First-principles data

With PBE0-D3(BJ), we obtain for the gas-phase reaction Mg(tBu)Cl → MgCl + tBu a Mg-C distance to the leaving ligand in the reactant of 2.111 Å, a total Wiberg-Mayer bond order to the leaving ligand of 0.53, a relaxed force constant of the bond that breaks of 142 N/m, a Bader charge on the leaving ligand in the reactant of -0.70 e and an electronic dissociation energy to unrelaxed fragments of 228 kJ/mol. With PBE0-D3(BJ), we obtain for the gas-phase reaction MgCpPh → MgCp + Ph a Mg-C distance to the leaving ligand in the reactant of 2.076 Å, a total Wiberg-Mayer bond order to the leaving ligand of 0.54, a relaxed force constant of the bond that breaks of 172 N/m, a Bader charge on the leaving ligand in the reactant of -0.79 e and an electronic dissociation energy to unrelaxed fragments of 320 kJ/mol. With PBE0-D3(BJ), we obtain for the gas-phase reaction MgMeCl → MgCl + Me a Mg-C distance to the leaving ligand in the reactant of 2.066 Å, a total Wiberg-Mayer bond order to the leaving ligand of 0.57, a relaxed force constant of the bond that breaks of 169 N/m, a Bader charge on the leaving ligand in the reactant of -0.74 e and an electronic dissociation energy to unrelaxed fragments of 301 kJ/mol.